DFT results

| Crystal | Space group | Case | Method | Surface energy [J/m2] |
|---|---|---|---|---|
| marcasite-type RuP2 | Pnnm | (110) surface | DFT (r2SCAN) | 2.0 |
| AgTe(311) slab | Fm-3m, no. 225 | - | DFT (r2SCAN) | 0.3 |